Within DFT-r2SCAN, wurtzite BeTe is found to have a total magnetic moment per atom of 0.0 Bohr magnetons per atom. Within HSEsol, Aurivillius-phase BaBi₂Nb₂O₉ is found to have an ε_inf of 5.57, a minimum optical phonon frequency at q = 0 of -73 cm⁻¹ and a highest optical phonon frequency for q → 0 including the nonanalytic term of 827 cm⁻¹. Bi₂ZnF₈ [C2/m, monoclinic] was studied in HSE06, with r2SCAN's spin-orbit correction, where its calculated photodiode Eg equals 5.42 eV. BiPtSe [P213] was studied in G₀W₀@r2SCAN, where its hot-electron lifetime at 2 eV (G0W0) equals 8.3 fs, its inelastic mean free path of electrons at 2 eV from one-shot GW equals 2.7 nm, its inelastic mean free path of electrons at 5 eV from one-shot GW equals 0.9 nm, its G0W0 quasiparticle lifetime of holes 2 eV below the Fermi level equals 9.8 fs and its hole λ_inel (2 eV, G₀W₀) equals 2.1 nm. Within DFT-r2SCAN, Zr₃Be₂B₄ [C2/m, monoclinic] is found to have a ratio of the second-largest to the largest principal plasma energy of 0.98, a flat-surface absorptance averaged over the solar spectrum of 48 %, a T_vis (daylight, 200 nm thick film) of 0.00 %, a quasi-static Q_LSPR (−ε1/ε2) at 555 nm of 0.00, a reflectivity R(λ = 555 nm) of 39 % and a reflectance difference between polarizations at 555 nm of 5 points. Within Boltzmann equation in r2SCAN+U+rVV10, Sr₂VBr₆ [C2/m, monoclinic] (temperature: 300) is found to have a phonon thermal conductivity anisotropy factor at 300 K (most over least conductive direction, vdW-corrected r2SCAN+U) of 2.6, a frequency-normalised mean phonon broadening at 300 K in r2SCAN+U with van der Waals interactions of 2.5 % and a coherence fraction κC/κL at 300 K (r2SCAN+U, BTE) of 6.00 %. MnCo₃Si₄(21-31) surface [R3, rhombohedral] was studied in DFT-r2SCAN, where its specific surface energy equals 2.2 J/m². Mn6Co5Ga [Cmmm] was studied in DFT-r2SCAN, where its bulk modulus B equals 152 GPa.